Ba3SrTa2O9 [P63/m], +2.4% biaxial strain in the (0001) plane | DD-r²SCANH | computed Eg (direct): 6.669 eV
SrO₂ [C2/c] | PBEsol (remark: doubtful: the differences between the cells may be largely numerical noise or rounding) | hole effective mass mh* harmonically averaged over directions: 1.642 m_0
In₂Zr₂Se₃S₃ [Pm] | PET-OMat-S (machine-learned potential) | cell volume per atom: 26.0 Å³/atom
Ta7Ru [I4/mmm] | HISS | computed energy band gap: 0.00 eV
Ge4SiC5 [Cm], +0.5% uniaxial strain along [010] | PBEsol | E_strain: 0.233 meV/atom | tension-positive uniaxial stress: 1.284 GPa
CuZnS₂O₈ [C2/m], ε_biax = +2.25% in the (001) plane, all other strains zero | PBEsol+DMFT | computed energy band gap: 4.85 eV
ZrIr₂Co [P4/mmm] | mBEEF | density of states within about 0.2 eV of the Fermi energy: 0.719 states/eV per atom | mean Fermi velocity ⟨vF⟩: 4.490 10⁵ m/s
K₂AuCuTe₂ [C2/m] | r2SCAN | cell volume per atom: 35.9 Å³/atom